Simulation summary

[PBEsol ΔSCF on r2SCAN+rVV10 geometries] surface of dried amorphous SiO2, with exposed Si atoms under strain and 1.4 free OH per square nanometre, C atom (in CH3AlCl; bonded to 3 H and Al) of reacted AlMe2Cl (split into CH3AlCl (on O) and CH3 (on Si)), surface coverage 0.69 nm⁻² (remark: not checked against measurements; one small patch, and a learned potential made the glass; the surface is metastable, as it has a lower form; other products may be lower): core-level C 1s binding-energy shift (relative to C bonded to 3 H and Al in gaseous AlMe2Cl) = 0.09 eV
[PBEsol ΔSCF on r2SCAN+rVV10 geometries] hydroxylated monoclinic HfO2(-111) surface (2.3 terminal OH/nm², 2.3 bridging OH/nm²), C atom (bonded to 3 H and C; one of 2 alike) of intact adsorbed iPrOH, surface coverage 0.76 nm⁻² (remark: not checked against measurements): core-level C 1s binding-energy shift (relative to C bonded to 3 H and C in gaseous iPrOH) = -0.60 eV